Simulation summary

Task: estimate the r2SCAN result for Sr2IrCoSi2 [P-4m2, no. 115].
Answer: mean density of states in a window of roughly ±0.2 eV centred on EF 0.500 states/eV per atom

Q: What does r2SCAN give for K2CaH3F [Immm, no. 71]?
A: The E_form is -1.2 eV atom⁻¹.

Q: What does LDA give for ordered In0.125Al0.875As0.625P0.375 [R3m, no. 160]?
A: The calculated minimum direct energy gap is 1.105 eV.

Task: estimate the r²SCAN+SOC result for In2Ga5N4As3 [Cm, no. 8] (remark: doubtful: it includes the strain energy of another functional's geometry).
Answer: E_form -0.2 eV atom⁻¹

Task: estimate the LDA+SOC result for Ti2WAl3 [P-3m1, no. 164].
Answer: mean density of states in a window of roughly ±0.2 eV centred on EF 0.378 states/eV per atom

Task: estimate the LDA result for RbInS2 [I-4m2, no. 119].
Answer: hole effective mass mh* harmonically averaged over directions 1.117 m_e

Q: What does PBEsol give for Ta2WB6 [R-3m]?
A: The atomic volume is 9 Å³ per atom.

Task: estimate the PBEsol result for delafossite PdCoO2.
Answer: minimum optical phonon frequency ω_min at the Γ point (imaginary modes negative) 161.2 1/cm